DFT results

orthorhombic perovskite lanthanum gallate by HSE06 hybrid DFT => formation energy -2.9 eV per atom
Zr<sub>3</sub>Ti<sub>2</sub>Pt (Cmmm) by vdW-DF-cx (remark: doubtful: it includes the strain energy of another functional's geometry) => formation energy -0.3 eV per atom
CrIr<sub>3</sub> (Pmmn) by PET-OMat-S (machine-learned potential) => formation energy -0.2 eV per atom
LaCoIrGe<sub>2</sub> (I-4m2) by r2SCAN meta-GGA => formation energy -0.7 eV per atom
YAgS<sub>2</sub> (P2/m) by N12 (remark: doubtful: it includes the strain energy of another functional's geometry) => formation energy -1.2 eV per atom
ZnGa<sub>2</sub>PoTe<sub>3</sub> (Cm) by r2SCAN meta-GGA => formation energy -0.4 eV per atom
TiVS<sub>3</sub> (P2<sub>1</sub>/m) by HSE06 hybrid DFT (remark: doubtful: it includes the strain energy of another functional's geometry) => formation energy -1.3 eV per atom
TaNi<sub>2</sub>S<sub>3</sub> (P2<sub>1</sub>/m) by MS-PBEl (remark: doubtful: it includes the strain energy of another functional's geometry) => formation energy -0.6 eV per atom